Simulation summary

formula  space group  method  energy of formation [eV/atom]
K₂Pb₂(SO₄)₃  I2₁3, no. 199  DFT (r2SCAN)  -1.73
GaSnSbO6  P42nm  DFT (r2SCAN)  -1.83
Lu₈Si₄O₁₉(O₂)  P1, no. 1  DFT (r2SCAN)  -3.47
LiYMgSe3  C2/m  r²SCAN+rVV10  -1.79
La₃AlC  Imma, no. 74  DFT (r2SCAN)  -0.29
Ge₃F₈  P2₁/c, no. 14  r²SCAN+rVV10  -2.42
lacunar spinel GaV₄Se₈  F4̄3m, no. 216  DFT (r2SCAN)  -0.92
Mg₁₃Cd₇Zn₁₄SnSe₃₅  P1, no. 1  hybrid DFT (HSE06)  -1.01
Hf₄InPb₂N₂  P6₃/mmc, no. 194  DFT (r2SCAN)  -0.93
SrIrIn₄  Pmma, no. 51  DFT (r2SCAN)  -0.48
CaSnTeSe  P4/mmm, no. 123  r²SCAN+rVV10  -1.22
Mg₄Fe₇Cr(SO₄)₈F₈  P1̄, no. 2  r²SCAN+U  -2.04
gurimite (barium orthovanadate)  -  hybrid DFT (HSE06)  -2.98
HoNb₄Se₈  P6₃/mmc, no. 194  r²SCAN+rVV10  -1.28
Au₃Ga₂  P4₁32, no. 213  DFT (r2SCAN)  0.04
La₁₅Cu₁₆O₄₅(BO₃)  Cm, no. 8  r²SCAN+U  -2.19
Hf5Ta3W4C12  C2/m  DFT (r2SCAN)  -0.66
Ag₂MgSiSe₄  I4̄2m, no. 121  HSEsol  -0.62
V₂Ru₂OsTe  I4̄m2, no. 119  DFT (r2SCAN)  -0.24
NaLi₂In₃Rh₄F₂₄  R3̄, no. 148  DFT (r2SCAN)  -2.39
Ga₂ZrSe₄  P6₃/mmc, no. 194  hybrid DFT (HSE06)  -1.06
Cs₃Bi₂Cu₃O₆  R3̄m, no. 166  hybrid DFT (HSE06)  -0.99
Ti₉Ru₁₅Ge₈  F4̄3m, no. 216  DFT (r2SCAN)  -0.72
RbLaSi₂Te₂O₁₂  P312, no. 149  r²SCAN+rVV10  -2.25